Simulation summary

| compound | system | theory | remark | ¹¹⁵In quadrupolar coupling constant C_Q [MHz] |
|---|---|---|---|---|
| amorphous indium zinc oxide with an atomic In:Zn ratio of 1:1 | In atom (bonded to 6 O; 3.81 Å from the defect) at an O vacancy with one H 4.2 Å away (charge +1; as H on metal; the missing O was bonded to 3 In and 1 Zn; the metals nearest to the vacant site are In at 2.0 Å, In at 2.3 Å, In at 2.5 Å, Zn at 2.6 Å and Zn at 2.6 Å) | HSE06 on r2SCAN geometries | such values missed their lab check, which had only other elements; a learned potential made the glass | -100 |